Computed values

O on the As site neighboring Sn on the Ga site (OAs–SnGa) in zinc-blende GaAs (space group F-43m, No. 216) (charge +1, spin 1/2, about C3v symmetry, nucleus: As with 4 Ga at 2.45 to 2.46 Å, 6.26 Å from the atom with the most spin, mean of 3 alike) was studied in DD-PBE0 on HSE06 geometries (remark: this charge is never the stable one; the isotropic part lacks core polarization), where its ⁷⁵As isotropic hyperfine coupling constant a<sub>iso</sub> equals 19.9 MHz and its ⁷⁵As anisotropic hyperfine constant b (A∥ = a + 2b) equals 8.11 MHz.